{"compound": "CsK₃AuCl₃", "space_group": "Pm3̄m, no. 221", "system": "+1.5% biaxial strain parallel to (111)", "method": "DFT-r2SCAN", "volume [Å³/atom]": 37}
{"compound": "Cu₂SiS₃", "space_group": "Imm2, no. 44", "method": "PBEsol+D3", "volume [Å³/atom]": 17}